Simulation summary

DD-PBE0 gives fluorine incorporated in place of oxygen in a low-density amorphous InGaZnO4 network (mass density 5.53 g/cm³) (remark: a learned potential made the glass; not checked against measurements; a lower hop is often missed; one hop doesn't show how mobile it is; the sites that gave a value needn't be typical) a std. dev. over sites of the minimum single-hop F migration energy, charge state +1 of 0.59 eV.

r2SCAN meta-GGA predicts that interstitial oxygen in amorphous indium gallium zinc oxide (In:Ga:Zn = 5:1:6) (remark: a learned potential made the glass; not checked against measurements; it may sooner change its charge at some sites; a lower hop is often missed) has a standard deviation over sites of the lowest single-hop barrier (charge -2, the spare oxide ion moves on) of 0.30 eV.

HISS gives interstitial oxygen in amorphous indium gallium zinc oxide (In:Ga:Zn = 3:2:1) (remark: a learned potential made the glass; not checked against measurements; it may sooner change its charge at some sites; a lower hop is often missed) a standard deviation over sites of the lowest single-hop barrier (charge -2, the spare oxide ion moves on) of 0.23 eV.